MnCrVS4 (Cm) | r2SCAN | G: 48.8 GPa | modulus of elasticity: 121 GPa | Poisson's ratio: 0.24 | calculated density: 4.00 g/cm3 | bulk modulus under hydrostatic loading: 76.0 GPa | elastic anisotropy index Aᵁ: 0.10
LiAu(IO3)4 (P-1) | r²SCAN+rVV10 shifted to the HSE06 gap | energy at which direct absorption first reaches 1 per micrometre: 3.26 eV | calculated absorption onset energy minus bandgap: 0.17 eV | energy at which direct absorption first reaches 10 per micrometre: 3.66 eV | direct-transition absorption coefficient α(589 nm): 0.00 per μm | theoretical maximum power conversion efficiency of a 0.5 μm thick solar cell from direct absorption: 2.3 %
C12H9ClMnN8 (P-1) | r²SCAN+rVV10 | ⟨V_Bader⟩(Mn): 10.2 Å³ | ⟨V_Bader⟩(C): 10.2 Å³ | ⟨V_Bader⟩(N): 14.4 Å³ | ⟨V_Bader⟩(H): 6.0 Å³ | ⟨V_Bader⟩(Cl): 31.3 Å³
Sc2Mg2Zn15 (R-3m) | r2SCAN | n(Sc 3d) per atom summed over filled states: 2.3 | scandium 3d band centre (filled states only, Fermi level at zero): -1.50 eV | n(Zn 3d) per atom summed over filled states: 10 | zinc 3d band centre (filled states only, Fermi level at zero): -7.85 eV
Cs2CaCdAs2 (P-4m2) | r²SCAN+rVV10 | density of states effective mass for electrons: 0.20 mₑ | effective density of states in the conduction band at 300 K: 2.3e+18 per cm³ | energy separation to the next conduction band: 0.80 eV | hole effective mass m_h*: 1.2 mₑ | hole DOS effective mass: 2.4 mₑ | valence band effective density of states N_v at 300 K: 9.3e+19 per cm³
CaHf3N4 (P63/mmc) | r2SCAN | nearest-neighbour Hf–N distance: 2.20 Å | nearest-neighbour Ca–N distance: 2.47 Å
Ni2CuZn (P4/mmm) | r2SCAN | principal component of the electric field gradient at the nickel site: -1.91 ×10²¹ V/m² | η_Q(Ni): 0.53 | magnitude of C_Q(Ni): 7.47 MHz | position of the highest-frequency peak in the nickel NQR spectrum: 3.91 MHz | principal component of the electric field gradient at the copper site: -2.09 ×10²¹ V/m² | η_Q(Cu): 0.00
Sc3Ni2 (P-3m1) | r2SCAN | nearest-neighbour Sc–Ni distance: 2.66 Å
CaZnOSe (Pca21) | r2SCAN | energy spacing of the two uppermost valence bands: 0.07 eV
TiTa5Mn6 (Cmmm) | r2SCAN | nearest-neighbour Ta–Mn distance: 2.61 Å | nearest-neighbour Ti–Mn distance: 2.62 Å
Ca2(OH)2BrCl (P3m1) | r2SCAN | density of states effective mass for electrons: 0.41 mₑ | effective density of states in the conduction band at 300 K: 6.6e+18 per cm³ | energy separation to the next conduction band: 0.82 eV | hole effective mass m_h*: 2.1 mₑ | hole DOS effective mass: 5.0 mₑ | valence band effective density of states N_v at 300 K: 2.8e+20 per cm³
Cs2NaBiCl6 (R-3) | r²SCAN+rVV10 | average Cs Bader charge: 0.89 e | average Na Bader charge: 0.88 e | average Bi Bader charge: 1.77 e | average Cl Bader charge: -0.74 e